At the DFT-PBEsol level, the Σ9 (221) symmetric tilt boundary about [1$\bar{1}$0] in fcc Al, with Ga on an Al site (1 Ga atom per 0.48 nm² of GB, loaded normal to the GB at 0 K, lateral dimensions fixed, 80-site bicrystal, minimum width 5.6 Å, GB spacing 14 Å, strain relative to the clean bicrystal length, tension positive) shows a normal stress (at 0% strain) of 0.6 GPa, a normal stress (at 3% strain) of 3.3 GPa, a normal stress (at 6% strain) of 5.3 GPa, a normal stress (at 9% strain) of 6.8 GPa, a normal stress (at 12% strain) of 7.3 GPa and a normal stress (at 15% strain) of 7.9 GPa.
At the RPBE level, a perfect crystal of bcc Mo (pulled normal to (332) at 0 K with the lateral lattice held and no shear, in its smallest cell, which allows no slip, tension positive) shows a normal stress (at 33.75% strain) of 40.7 GPa, a normal stress (at 34.5% strain) of 40.7 GPa, a normal stress (at 36% strain) of 40.5 GPa, a normal stress (at 39% strain) of 40.0 GPa and a normal stress (at 42% strain) of 39.6 GPa.
At the RPBE level, the Σ9 (221) symmetric tilt boundary about [1$\bar{1}$0] in fcc Ir, with Th on an Ir site (1 Th atom per 0.45 nm² of GB, loaded normal to the GB at 0 K, lateral dimensions fixed, 76-site bicrystal, minimum width 5.4 Å, GB spacing 13 Å, strain relative to the clean bicrystal length, tension positive) (remark: a rearranged structure's, as it has already given way in part) shows a normal stress (at 9% strain) of 14.4 GPa, a normal stress (at 12% strain) of 15.3 GPa, a normal stress (at 15% strain) of 18.5 GPa, a normal stress (at 15.75% strain) of 18.0 GPa and a normal stress (at 16.5% strain) of 16.4 GPa.
According to DFT (r2SCAN), the perfect fcc lattice of copper (uniaxial extension normal to (320), 0 K, transverse dimensions held constant, no shearing, minimal periodic cell forbids slip, + = tension) has a normal stress (at 18% strain) of 20.0 GPa, a normal stress (at 21% strain) of 21.0 GPa, a normal stress (at 24% strain) of 21.6 GPa, a normal stress (at 27% strain) of 21.8 GPa, a normal stress (at 30% strain) of 22.0 GPa and a normal stress (at 33% strain) of 22.1 GPa.
At the DFT-PBEsol level, the symmetric [1$\bar{2}$10]-tilt grain boundary on (10$\bar{1}$3) in hcp Ru (loading along the GB normal at 0 K, no Poisson relaxation, 44-site bicrystal cell, narrowest dimension 2.7 Å, GB separation 13 Å, cutoff 450 eV, strain from clean bicrystal length L$_0$, σ > 0 in tension) shows a normal stress (at 12% strain) of 36.0 GPa.
According to DFT-PBEsol, bcc W (perfect crystal) (uniaxial extension normal to (112), 0 K, transverse dimensions held constant, no shearing, minimal periodic cell forbids slip, + = tension) has a normal stress (at 0% strain) of -0.3 GPa, a normal stress (at 3% strain) of 13.7 GPa, a normal stress (at 6% strain) of 24.8 GPa, a normal stress (at 9% strain) of 33.6 GPa, a normal stress (at 12% strain) of 39.6 GPa and a normal stress (at 15% strain) of 43.7 GPa.